Simulation summary

Formula	Space group	System	Method	Result
MgCdSn2O6	R3	-	DFT-r2SCAN	lowest optical phonon at the zone centre (negative if imaginary) 108.3 cm⁻¹; mean electronic relative permittivity 4.127; long-wavelength refractive index (mean over directions) 2.031; birefringence (extraordinary less ordinary index) -0.024
YCu3Al2	P6/mmm	-	PET-OMat-S (machine-learned potential)	lowest optical phonon at the zone centre (negative if imaginary) 41.59 cm⁻¹
SrYPtGa	Amm2	-	DFT-PBEsol	lowest optical phonon at the zone centre (negative if imaginary) 78.83 cm⁻¹; electron-phonon coupling constant λ 0.488; electrons' mean free path at 300 K 3.364 nm
XeF2	I4/mmm	at 6 GPa	rVV10	lowest optical phonon at the zone centre (negative if imaginary) 186.9 cm⁻¹